DFT results

rev-vdW-DF2//r2SCAN+rVV10 gives the reaction O-H* + MoOCl4 → O-MoOCl3* + HCl at a full inhibitor layer of bis(dimethylamino)dimethylsilane (bound by SiMe2(NMe2)2 + H* → SiC4H12N* + C2H7N; 1.8 per nm²), less one molecule per cell, on amorphous Al2O3 with 7.2 OH per nm² (1.11 nm² cell) (remark: not checked against measurements; one patch of a glass that a learned potential made; the slab has a lower form) a saddle-point energy relative to the isolated reactants of -0.76 eV, an activation barrier relative to the adsorbed state of 0.00 eV and a TS energy on the inhibited surface relative to that on the uninhibited surface, each at its best site of 0.23 eV. DFT (r2SCAN) predicts that a barium-on-hafnium substitution (BaHf) in monoclinic HfO2 (global-minimum configuration found for each charge state) (remark: not checked against measurements) has a lowest diagonal component of the elastic dipole tensor in its principal axes, for charge state -2 and a Fermi level at the valence band edge (positive if it swells the crystal) of 16.2 eV, a median eigenvalue of P_ij for q = -2 and E_F = E_v (positive = lattice expansion) of 26.7 eV and a P_1 in the -2 charge state for E_F = E_v (elastic dipole principal values ordered P_1 ≥ P_2 ≥ P_3, positive for dilatation of the crystal) of 37.7 eV. harmonic transition-state theory on RPBE//rev-vdW-DF2 predicts that the decomposition of surface-bound SiHF3 to surface-bound SiHF2 and fluorine adatom on Rh(211) (remark: it probably has a faster way to split; DFT didn't follow the whole path) has a log10 of the reverse rate constant in s⁻¹ at 300 °C, per site at unit coverages of 8.4 and a common logarithm of the reaction probability per molecule striking the surface from the gas at 300 °C of -12.1. LAK on r2SCAN geometries predicts that an In atom (with a share of the trapped electrons; neighbours O at 2.12, 2.16, 2.21 and 2.24 Å; nearest metal Ga at 2.77 Å; 2.04 Å from the defect) at an O vacancy (charge 0; the missing O was bonded to 2 In, 1 Ga and 1 Zn; nearest metals Ga at 1.3 Å, In at 2.0 Å, In at 2.4 Å, Zn at 2.5 Å and In at 3.5 Å) in a-In–Ga–Zn–O with cation ratio In:Ga:Zn = 4:1:1 (remark: such values missed their lab check, which had only other elements; a learned potential made the glass) has a ¹¹⁵In nuclear quadrupole coupling constant (C_Q) of 329 MHz and an asymmetry parameter η of the electric field gradient tensor of 0.59. ωB97M-V//ωB97X-D3(BJ) predicts that the gas-phase dissociative ionization e⁻ + Cu(acac)(N2) → Cu(acac) + N2⁺ + 2 e⁻ (acac: acetylacetonato) (remark: not checked against measurements) has a thermochemical threshold E_th(0 K) of 16.59 eV. DFT-PBEsol predicts that the band of the antisymmetric Si-C stretch of CH3 bonded to Si (mixed with the rock of CH3 bonded to Si; motion of the slab's own bonds; the lower in wavenumber of 2 such; one mode per cell) at the reacting site after the step N-H* + SiMe3(NMe2) → N-SiMe3* + HNMe2 on α-cristobalite SiO2(101) with 4.9 NH2 per nm² (1.6 nm² cell) (remark: not checked against measurements; one of several forms of this termination; the product may have lower forms; less sure, as it couples to atoms that were held) has a per-cell infrared absorption intensity for light polarized normal to the surface of 1.6 km/mol. HSE06 on r2SCAN geometries predicts that the recoil ejection of SiF from the surface of Si(111) with singly terminated top-layer atoms (0.9 per nm² carrying F instead of H, any others keeping H) (outward momentum normal to the surface imparted to the entire SiF moiety, attached via 3 Si–Si bonds with its Si lying 1.63 Å beneath the topmost atom, 1.15 nm² simulation cell, 0 K) (remark: the same calculation in r2SCAN missed its lab check on differences between elements' cohesive energies) has a ΔE for removal of neutral SiF to infinity (all atoms frozen) of 6.41 eV. HISS gives a Ge dangling bond (Ge_3≡Ge•) with added H near the Al2O3/Ge(001) interface (0.5 Å from the bottom Al2O3/Ge(001) interface (interface 2), on the Ge side) (remark: one site in one model; a lower structure may be missing; not checked against measurements) a passivation reaction energy ΔE_r (products minus reactants, H2 molecules as the atom reservoir, E_F at mid-gap of Ge) of -0.73 eV. r2SCAN+rVV10//rev-vdW-DF2 predicts that Cu(CH3C(O)CHC(CH2)O)(acac)* → Cu(acac)* + CH3C(O)CHC(CH2)O* on the Cu(111) surface (acac: acetylacetonate) (remark: the same calculation in rev-vdW-DF2 missed its lab check) has an E_TS − E_IS, with the adsorbed reactant as initial state of 0.50 eV. ωB97M-V/C-PCM//B3LYP-D4 gives the aqueous cleavage of the Si-N bond of SiH(NH2)2-NHSiH3 (a cluster model of hydrogen-rich nitride or polysilazane) by F⁻ (1 M etchant, 3 more waters treated explicitly, associative channel) (remark: this method missed its lab check; the change with temperature is unreliable; ωB97M-V's Si-N barriers are far below those from measured etch rates) a log10 of the Eyring rate constant per bond (s⁻¹) at 80 °C and 1 M etchant of 0.8. r2SCAN+rVV10 predicts that wurtzite GaN alloyed with Ca and Sn at 8.33% and 8.33% of the cation sites, respectively (σ = 0, single SQS configuration, Ga40Ca4Sn4N48) has an ECN(Ga) of 3.9, a mean interatomic distance from Ga to its bonded neighbors of 1.952 Å, an ECN(Ca) of 4.0, a mean interatomic distance from Ca to its bonded neighbors of 2.257 Å, an ECN(Sn) of 4.0 and a mean interatomic distance from Sn to its bonded neighbors of 2.066 Å. PBEsol ΔSCF on r2SCAN+rVV10 geometries predicts that a Si atom (in C2H7NSi; bonded to H and N, and to 2 N of the surface) of the adsorbed product of the step N-H* + N-SiH(NMe2)2* → (N)2SiH(NMe2)* + HNMe2 (earlier: SiH(NMe2)3 binds at N-H and loses NMe2 as HNMe2) on (0001) surface of β-Si3N4 with NH2 and NH coverages of 6.0 and 6.0 nm⁻² (at a coverage of 0.67/nm²) (remark: its lab check passed, but had no case like this; the product may have lower forms) has an E_B(Si 2p3/2) (adsorbate-free surface E_vac = 0, calibrated to one experimental line) of 104.73 eV and a Si 2p3/2 binding energy shift relative to the substrate peak of 0.18 eV. B2GP-PLYP-D3(BJ)//ωB97X-D3(BJ) predicts that the gas-phase dissociative ionization e⁻ + GeMe(vinyl) → Ge(vinyl) + CH3⁺ + 2 e⁻ (remark: not checked against measurements) has a thermochemical threshold E_th(0 K) of 12.51 eV. DFT (r2SCAN) gives an O atom (bonded to 2 In and 1 Zn; 2.86 Å from the defect) at an O vacancy (charge +2; the missing O was bonded to 3 In and 1 Ga; nearest metals Ga at 2.1 Å, In at 2.4 Å, In at 2.4 Å, In at 2.6 Å and In at 3.1 Å) in low-density a-InGaZnO4 model with ρ = 5.53 g·cm⁻³ (remark: such values missed their lab check; a learned potential made the glass) a nuclear quadrupole coupling constant C_Q of ¹⁷O of 6.56 MHz and an asymmetry parameter η of the electric field gradient tensor of 0.34. PBEsol ΔSCF on HSE06 geometries gives an Al atom (bonded to 5 O at 1.77 to 1.99 Å; 2.1 Å from the defect's centre; 1.9 Å into the amorphous Al2O3 from the interface at the Ga face (0001) of Al0.25Ga0.75N) at an O vacancy (charge +2; 0.8 Å into the amorphous Al2O3 from the interface at the Ga face (0001) of Al0.25Ga0.75N) in a stack of (0001) Al0.25Ga0.75N capped with Al2O3 (remark: atoms' shifts narrowly missed their lab check; one small model of the interface; the glass has partly ordered; the frozen core made Al's shifts 12% off in test molecules) an E_B(Al 2p, with defect) − E_B(Al 2p, same atom without defect) of 1.12 eV, an Al 2p core-level shift in the initial-state approximation, with respect to the same atom in the absence of the defect of 1.07 eV and a final-state term of ΔE_B(Al 2p) relative to the same atom in the defect-free model of 0.05 eV. r2SCAN + T-matrix and Boltzmann transport gives a scandium-on-gallium substitution (ScGa) in ZB GaAs (neutral charge state) (remark: this method missed its lab check) a k_L (300 K, defect conc. 1e17 cm⁻³) of 42.5 W/m-K, a phonon thermal conductivity at 300 K and a defect density of 1 × 10¹⁸ cm⁻³ of 42.1 W/m-K, a κ_ph (T = 300 K, n_def = 1 × 10¹⁹ cm⁻³) of 38.7 W/m-K, a phonon thermal conductivity at 300 K and a defect density of 1 × 10²⁰ cm⁻³ of 25.8 W/m-K and a phonon thermal conductivity at 300 K and a defect density of 1 × 10²¹ cm⁻³ of 11.5 W/m-K.